Q: What does HSE give for Cd2 Mg1 Se3 [#9]?
A: The formation energy is -0.98 eV/atom.

Task: estimate the HSE result for As1 Rh1 Se1 [#198] (remark: doubtful: it includes the strain energy of another functional's geometry).
Answer: formation energy -0.80 eV/atom

Q: What does GGA-PBEsol give for As2 Ge1 Sb1 [#8]?
A: The formation energy is 0.03 eV/atom.

Task: estimate the GGA-PBEsol result for Ta5NbC6 [P-62m].
Answer: formation energy -0.16 eV/atom

Task: estimate the HSE result for ordered Ag₃AuTe₁.₅Se₀.₅ [#146].
Answer: formation energy -0.15 eV/atom

Task: estimate the DFT-LDA result for B2 Ge1 O6 Pb1 [#148] (remark: doubtful: it includes the strain energy of another functional's geometry).
Answer: formation energy -2.30 eV/atom

Q: What does r²SCAN give for As1 B5 N4 [#44]?
A: The formation energy is -0.58 eV/atom.

Task: estimate the r²SCAN result for Au2 Br1 Cs3 [#71].
Answer: formation energy -0.91 eV/atom

Task: estimate the DFT-LDA result for Al2 Co4 Nb1 Ti1 [#25] (remark: doubtful: it includes the strain energy of another functional's geometry).
Answer: formation energy -0.31 eV/atom

Measurements on Si2Te3 (P-31c) find a formation enthalpy of -18.6 kcal/mol (298 K).
Q: What does r²SCAN give for Si2Te3 [P-31m] (remark: doubtful: it includes the strain energy of another functional's geometry)?
A: The formation energy is 0.00 eV/atom.

Task: estimate the r²SCAN result for ordered NiGa₀.₂₅Al₀.₇₅ [#123].
Answer: formation energy -0.60 eV/atom

Q: What does GGA-PBEsol give for Sn4SSe2Te [R3m]?
A: The formation energy is -0.41 eV/atom.

Task: estimate the SevenNet-l3i5 (machine-learned potential) result for Ca1 Ge1 In4 O8 [#160].
Answer: formation energy -1.68 eV/atom

Q: What does r²SCAN give for Cu2 Pb1 Se1 Te2 [#36]?
A: The formation energy is -0.18 eV/atom.

Task: estimate the DFT-LDA result for S2 Se4 W2 Zr1 [#164].
Answer: formation energy -0.72 eV/atom

Q: What does HSE give for ordered TiW₀.₅Mo₀.₅C₂ [#10] (remark: doubtful: it includes the strain energy of another functional's geometry)?
A: The formation energy is -0.53 eV/atom.

Q: What does r2SCAN+SOC give for WTi2Al [P42/mmc]?
A: The formation energy is -0.15 eV/atom.

In the lab, Ca2SiO4 (monoclinic, P21/c) shows a formation enthalpy of -2308 kJ/mol, or -3.417 eV/atom.
Q: What does rMS-RPBEl give for K2NiF4-type Ca2SiO4 [I4/mmm]?
A: The formation energy is -2.75 eV/atom.

Q: What does r²SCAN give for Ca1 Cd1 Te4 Zn2 [#115]?
A: The formation energy is -0.78 eV/atom.

Task: estimate the PET-OMAD-S (machine-learned potential) result for Au1 Be1 Cu1 Se4 Si1 [#82].
Answer: formation energy -0.29 eV/atom

Q: What does r2SCAN+D3(BJ)-ATM give for Ge1 Mg2 O8 Sn2 [#5] (remark: doubtful: it includes the strain energy of another functional's geometry)?
A: The formation energy is -2.17 eV/atom.

Task: estimate the optB88-vdW result for Mn2 Ni9 Sn1 [#164] (remark: doubtful: it includes the strain energy of another functional's geometry).
Answer: formation energy -0.10 eV/atom

Task: estimate the optB86b-vdW result for ordered LiMgIn₀.₅Ga₀.₅O₃ [#5] (remark: doubtful: it includes the strain energy of another functional's geometry).
Answer: formation energy -2.33 eV/atom

Q: What does HSE give for ordered Hf₀.₅Ti₁.₅Pd [#99] (remark: doubtful: it includes the strain energy of another functional's geometry)?
A: The formation energy is -0.51 eV/atom.